At the DD-PBE0 on HSE06 geometries level, the H–Si complex (Hᵢ–Si_N) in β-Si₃N₄ in P6₃/m (charge -1, spin 1/2, on the N site with 3 Si at a mean 1.74 Å, about C1 symmetry, nucleus: N with 3 Si at 1.71 to 1.77 Å, 3.26 Å from the atom with the most spin) (remark: this charge is never the stable one) shows an isotropic hyperfine parameter A_iso of ¹⁴N of 14.3 MHz, a dipolar hyperfine coupling T of ¹⁴N (A∥ = A_iso + 2T) of 1.19 MHz, an e²Qq/h (¹⁴N) of -2.12 MHz and an integrated spin magnetization in the atom's Voronoi volume of 0.032 electrons.